| compound | space group | system | method | remark | result |
|---|---|---|---|---|---|
| wurtz-stannite Cu₂HgSiS₄ | - | Hg-site Pt, substituted fraction x = 1/4 | MACE-MPA-0 (machine-learned potential) | - | substitution energy 0.60 eV |
| Ru5Ir2Ni3 | P3m1 | - | GGA-PBEsol | - | DOS within ~0.4 eV of E_F 1.157 states/eV per atom; spin polarization near E_F -17.93 %; maximum local spin moment 0.600 μB |
| monoclinic YInSe₃ | P2₁/m, #11 | (010) face, film 4.1 angstroms in thickness | HSE | - | E_vac − E_VBM 6.34 eV |
| CsAsH2 | Cm | (010) surface, 5.9 Å film | SCAN+rVV10 | - | E_vac − E_VBM 3.49 eV |
| orthorhombic Au₁₃Ag₃ | Amm2, #38 | neutral Ag-on-Au antisite defect (site 7 of 7), 32 atoms/cell | r²SCAN | - | DOS within ~0.4 eV of E_F 0.263 states/eV per atom |
| trigonal TaSn₄Se₁₀ | P3̄m1, #164 | - | r2SCAN-L | - | DOS within ~0.4 eV of E_F 0.205 states/eV per atom |
| MnPt2Cu6 | C2/m | (100) surface, 10.5 Å film | r2SCAN+rVV10 | not the ground state; doubtful: it includes the strain energy of another functional's geometry | surface energy γ 2.19 J/m² |
| trigonal PtAgBi₂ | P3̄m1, #164 | (101̄0) face, film 3.8 angstroms in thickness | r²SCAN | doubtful | work function 4.38 eV |